Computed values

formula, symmetry, system, theory, remark, result
Zr2InGa2, "P4/mbm, tetragonal", "neutral interstitial Zr (Zr_i), supercell size: 30 atoms", DFT (r2SCAN), -, largest displacement of a host atom 2.762 angstrom
Zr3AlC, "Cmcm, orthorhombic", "Hf-on-Zr substitution (Hf_Zr) (15-fold site), sublattice concentration 1/18", WC, doubtful: it includes the strain energy of another functional's geometry, energy of substitution 0.01 eV
NbMoSn4, I4/mcm, "Pb substituting for Sn, 1 in 16", r2SCAN+SOC, -, density of states within about 0.4 eV of the Fermi energy 0.570 states/eV per atom
HfNi6Si6, P6/mmm, "(10-11) surface, 3.7 Å film", DFT (r2SCAN), -, vacuum work function 4.97 eV
orthorhombic ZnSiN2, "Pna21, orthorhombic", "In-on-Si substitution (In_Si), sublattice concentration 1/8", DFT (PBEsol), -, net spin magnetic moment per cell 0.975 Bohr magnetons; largest single-site spin moment (m_max) 0.116 Bohr magnetons
Nb3S, "C2, monoclinic", "Zr-on-Nb substitution (Zr_Nb) (4-fold site), sublattice concentration 1/24", r2SCAN+SOC, -, density of states within about 0.4 eV of the Fermi energy 0.608 states/eV per atom
BaAuGa2, -, "(001)-cut slab, slab thickness of about 14 Å, indexed in the ordered cell, Ga atoms nearest the surface replaced with Cd", DFT (PBEsol), -, vacuum work function 3.51 eV
Rb2MnHgCl6, R-3, "neutral Rb vacancy, 30-atom cell, from the pure elements", hybrid DFT (HSE06), not the ground state; doubtful: it includes the strain energy of another functional's geometry, formation energy E_f 5.07 eV
TaIrCo, P63/mmc, "(10-10) surface, 7.3 Å film", HISS+SOC, doubtful: it includes the strain energy of another functional's geometry, surface formation energy 2.79 J m-2
Ba2ZnReO6, "Fm-3m, cubic", -, optB88-vdW, "doubtful: the moment doesn't fit the electron count, so bands are partly filled on this k-mesh", largest single-site spin moment (m_max) 0.698 Bohr magnetons
SrAgZn2In, "Imm2, orthorhombic", "(100) surface, 6.5 Å thick", hybrid DFT (HSE06), -, calculated VBM–CBM gap 0.00 eV
Ag2CoAlF7 weberite, -, "neutral Ag vacancy (V_Ag) (4-fold site), supercell size: 44 atoms", DFT (PBEsol), -, net spin magnetic moment per cell 13 Bohr magnetons; largest single-site spin moment (m_max) 2.773 Bohr magnetons
SrLaO, "P-1, triclinic", "neutral La vacancy (V_La) (site 2 of 2), 36-atom supercell, referenced to the pure elements", r2SCAN+D3(BJ)-ATM, doubtful: it includes the strain energy of another functional's geometry, formation energy E_f 2.68 eV
Ba3NiSb2O9, "P-3m1, trigonal", -, PBE0-1/3, -, calculated maximum bandgap in the neighbourhood of the Fermi energy 3.918 eV; calculated gap between the highest occupied and lowest unoccupied levels 3.918 eV; largest single-site spin moment (m_max) 1.809 Bohr magnetons
Y4PtSe2S, P2/m, "Lu substituting for Y (next to 1 Pt, 2 S and 3 Se), 1 in 16", hybrid DFT (HSE06), -, density of states within about 0.4 eV of the Fermi energy 0.446 states/eV per atom
ZnCdAs8, P-1, -, hybrid DFT (HSE06), doubtful: it includes the strain energy of another functional's geometry, ΔHf -0.09 eV atom⁻¹
Pd3Cu4, "R-3, rhombohedral", -, DFT-LDA, doubtful, density of states within about 0.4 eV of the Fermi energy 0.600 states/eV per atom
ordered Mg0.25Zn0.75Se, "P-43m, cubic", "Te-on-Se substitution (Te_Se), sublattice concentration 1/16", hybrid DFT (HSE06), -, calculated maximum bandgap in the neighbourhood of the Fermi energy 2.530 eV; calculated gap between the highest occupied and lowest unoccupied levels 2.530 eV
WSSe, "Pm, monoclinic", "2D sheet, 2-layer stack", rev-vdW-DF2, doubtful, CBM depth below vacuum 4.05 eV
La2RhSe, R-3m, -, DFT (PBEsol), -, atomic volume 26.6 A^3/atom
ZnIn2GeN4, I-42m, "(100) surface, 9.5 Å film", DFT (PBEsol), -, vacuum work function 5.69 eV
MgLa2CBi, P4/mmm, -, hybrid DFT (HSE06), doubtful, density of states within about 0.4 eV of the Fermi energy 0.383 states/eV per atom
Y6GaAs2Se3, "C2/m, monoclinic", -, DFT (r2SCAN), -, cell parameter a 18.00 angstrom; b-axis lattice constant 4.070 angstrom; c-axis length 8.308 angstrom
MgFeRhPt, F-43m, "Ag substituting for Rh, 1 in 8", DFT (r2SCAN), -, energy of substitution 1.20 eV
Cs2La2SnPbF12, "P3, trigonal", -, DFT (PBEsol), -, enthalpy of mixing ΔH_mix from the P321 end members CsLaPbF6 and CsLaSnF6 1.288 meV/atom
CaSeO3, P21/c, "P substituting for O (site 2 of 3), 1 in 24", DSH, -, calculated gap between the highest occupied and lowest unoccupied levels 3.643 eV; net spin magnetic moment per cell 1 Bohr magnetons; largest single-site spin moment (m_max) 0.411 Bohr magnetons
Ta2Ru3In, P4/mmm, "neutral In vacancy, 24-atom cell", r2SCAN+SOC, -, density of states within about 0.4 eV of the Fermi energy 0.572 states/eV per atom
YMnFeGe2, "I-4m2, tetragonal", "(100) surface, 7.8 Å thick", DFT (PBEsol), -, surface formation energy 1.95 J m-2
CsPdBr3, "C2/c, monoclinic", -, DFT (PBEsol), doubtful, hole eff. mass (directional harmonic avg.) 2.698 m₀
LaCuIn, "P-62m, hexagonal", "(10-10) surface, 12.9 Å thick", AM05, doubtful: it includes the strain energy of another functional's geometry, surface formation energy 1.28 J m-2
Ir4Al2InSn3, "Pm, monoclinic", -, DFT (r2SCAN), -, mass density 11.84 g/cm³; mean NN distance 2.635 angstrom; cell parameter a 5.472 angstrom; b-axis lattice constant 4.350 angstrom; c-axis length 7.624 angstrom; β angle of the conventional unit cell 90.32 °
C15 TaV2, -, "Sb-on-Ta substitution (Sb_Ta), sublattice concentration 1/8", SevenNet-l3i5 (machine-learned potential), -, energy of substitution 0.17 eV